[r²SCAN+rVV10] Sc3FeGa3Sn2 (P-62m), (10-10) surface, 6.0 Å film: E_vac − EF = 4.13 eV
[HSE03] hexagonal Mn5FeGe3 (P6_3/mcm, No. 193), Cu(Mn) defect (11-fold site), site fraction 1/20: electronic DOS in a window of about ±0.4 eV centered on the Fermi energy = 0.349 states/eV per atom, DOS spin polarization near EF = -47.09 %, M_tot per cell = 73.43 μB, highest spin moment of any atom = 3.596 μB
[HSE06] orthorhombic ZrPd2Cu (Pmmn, No. 59), (100) face, slab thickness = 9.1 Å: E_vac − EF = 4.27 eV
[r²SCAN+D3(BJ)] Li2HfCl6, S substituting for Cl in a sheet, 1 in 24: M_tot per cell = 1 μB, highest spin moment of any atom = 0.662 μB
[HSE06] tetragonal CaNi2Ga2 (I4/mmm, No. 139), (100) face, slab thickness = 4.1 Å: E_vac − EF = 2.89 eV
[HISS] KAuBr3, (100) thin film, roughly 11 angstroms thick, using the ordered phase's crystallographic axes, outermost bromine atoms replaced by iodine: E_vac − E_CBM = 5.13 eV
[PBEsol] monoclinic RbK2TlCl4 (P2/m, No. 10), Se(Cl) defect (next to 3 K, 1 Rb and 2 Tl), site fraction 1/16: substitution energy E_sub = 2.97 eV
[PBEsol] trigonal Mg3Y3IrPt2 (P31m, No. 157), Pt(Mg)[0] defect, 27 atoms/cell: electronic DOS in a window of about ±0.4 eV centered on the Fermi energy = 0.612 states/eV per atom
[PBEsol] triclinic Fe2Co4NiPd3 (P1, No. 1): calculated energy band gap = 0.00 eV
[PBEsol] Cs2LiPO4 (Cmc21), neutral H interstitial, 32-atom cell (remark: doubtful: the cell's symmetry or starting geometry may have kept it from a lower structure): highest spin moment of any atom = 0.055 μB
[r²SCAN] HfTaC2 (R-3m), Ti substituting for Ta, 1 in 7: substitution energy E_sub = -0.59 eV
[r²SCAN] L12 Ni3Ge, Zn(Ge) defect, site fraction 1/8: electronic DOS in a window of about ±0.4 eV centered on the Fermi energy = 0.771 states/eV per atom
[WC] Rb5ClI4 (Immm), (100) surface, 10.0 Å film: calculated energy band gap = 3.74 eV
[PBEsol] Cs2PdS2 (Immm): hole effective mass mh* harmonically averaged over directions = 1.066 m0, shear modulus (VRH average) = 15.24 GPa, aggregate Young's modulus Y (VRH) = 39.84 GPa, νH = 0.307, polycrystalline longitudinal sound velocity = 3.251 km/s
[mBEEF] monoclinic Y2InAlN4 (Pm, No. 6), V(In)[0] defect, 32-atom host supercell, chemical potentials taken from the elemental phases (remark: doubtful: it includes the strain energy of another functional's geometry): defect formation enthalpy ΔHf = 4.87 eV
[PBEsol] tetragonal UIr2Ge2 (P4/nmm, No. 129), (100) face, slab thickness = 4.1 Å (remark: not the ground state): nearest-neighbor distance averaged over all atoms = 2.531 Å, slab thickness between the outermost nuclei = 3.100 Å, smallest interatomic separation = 2.487 Å
[PBEsol] trigonal AlBN2 (P3m1, No. 156), Si(B) defect, site fraction 1/9: M_tot per cell = 0.999 μB, highest spin moment of any atom = 0.087 μB
[HLE16] CdIn2O4 (I41/amd), Pt substituting for In, 1 in 8 (remark: doubtful: the moment doesn't fit the electron count, so bands are partly filled on this k-mesh): calculated widest DOS gap near the Fermi level EF = 1.546 eV, calculated HOMO-LUMO energy gap ΔEHL = 0.000 eV
[r²SCAN] tetragonal Cu2HgSnTe4 (I-42m, No. 121), Mo(Cu) defect, site fraction 1/8: calculated HOMO-LUMO energy gap ΔEHL = 0.000 eV
[r²SCAN] tetragonal Ti3TaCoAl5 (P4mm, No. 99), (110) face, slab thickness = 7.9 Å: electronic DOS in a window of about ±0.2 eV centered on the Fermi energy = 0.477 states/eV per atom, highest spin moment of any atom = 1.289 μB
[PET-OMat-S (machine-learned potential)] rhombohedral Sc4Cu2GaAl (R-3m, No. 166), V(Sc)[0] defect (14-fold site), 32-atom host supercell, chemical potentials taken from the elemental phases: defect formation enthalpy ΔHf = 2.04 eV
[HSE06] HgCoC4N4S4 (C2), neutral Co interstitial, 28-atom cell: calculated widest DOS gap near the Fermi level EF = 1.636 eV, calculated HOMO-LUMO energy gap ΔEHL = 1.636 eV, M_tot per cell = 7 μB, highest spin moment of any atom = 2.666 μB
[GAM] tetragonal MgZr2Mo (P4/mmm, No. 123), V(Mg)[0] defect, 32 atoms/cell: electronic DOS in a window of about ±0.4 eV centered on the Fermi energy = 0.981 states/eV per atom
[HSE06] rhombohedral La3LuO6 (R-3, No. 148), S(O) defect (site 1 of 2), site fraction 1/24: lattice constant a = 10.09 Å, c lattice constant = 11.85 Å, average bond length at the dopant site (4 nearest neighbors) = 2.812 Å, relative variation of the volume per atom = 1.277 %
[LDA] rhombohedral AgTlO2 (R-3m, No. 166), Au(Ag) defect, Au doping level: 25%: electronic DOS in a window of about ±0.4 eV centered on the Fermi energy = 0.308 states/eV per atom
[HSE06] tetragonal NpAsSe (P4/nmm, No. 129), V(Se)[0] defect, 24 atoms/cell: M_tot per cell = 32.23 μB, highest spin moment of any atom = 3.655 μB
[HSE06] tetragonal Ti2Ge (I4/mmm, No. 139), Sn(Ge) defect, site fraction 1/10: substitution energy E_sub = 1.14 eV
[PBEsol] tetragonal V8Pt (I4/mmm, No. 139), (101) face, slab thickness = 8.6 Å: surface energy σ = 2.96 J/m²
[r²SCAN+SOC] hexagonal WC (P-6m2), Mg substituting for W, 6.25% Mg: electronic DOS in a window of about ±0.4 eV centered on the Fermi energy = 0.275 states/eV per atom
[r²SCAN] tetragonal Ba2MgAl7 (P-4m2, No. 115), Pb(Mg) defect, site fraction 1/4: lattice constant a = 4.619 Å, c lattice constant = 11.49 Å, average bond length at the dopant site (4 nearest neighbors) = 2.851 Å, relative variation of the volume per atom = 0.539 %
[HSE06] trigonal Pt8Ag (P-31m, No. 162), (0001) face, slab thickness = 13.6 Å: E_vac − EF = 5.81 eV
[PBEsol] scheelite-type UGeO4, (001) face, slab thickness = 8.2 Å: nearest-neighbor distance averaged over all atoms = 1.862 Å, slab thickness between the outermost nuclei = 7.197 Å, smallest interatomic separation = 1.770 Å